F-43m HoNiSb(110) on I4/mmm Ba4Sb2O(001) was studied in r2SCAN+rVV10, where its work of separation per unit area equals 0.843 J/m2, its d$_{min}$ (film–substrate) equals 2.57 Å and its interface dipole equals 0.881 eV.
F-43m GaSb(110) on R-3m TlBiS2(10-14) was studied in r2SCAN+rVV10, where its work of separation per unit area equals 0.542 J/m2, its d$_{min}$ (film–substrate) equals 2.37 Å and its interface dipole equals 0.801 eV.
the interface of ZnO with Mg$_{0.0625}$Cd$_{0.0625}$Zn$_{0.875}$O (substrate: ZnO(10$\bar{1}$0)) was studied in HSE06 + spin-orbit coupling (remark: this method failed a lab check: barrier for holes), where its E$_v$(ZnO) - E$_v$(Mg$_{0.0625}$Cd$_{0.0625}$Zn$_{0.875}$O) equals 0.0342 eV.
tetragonal Bi$_2$O$_2$Se(101) grown on hexagonal TlInS$_2$(0001) was studied in r2SCAN+rVV10, where its work of separation per unit area equals 0.560 J/m2, its d$_{min}$ (film–substrate) equals 2.59 Å and its interface dipole equals -0.487 eV.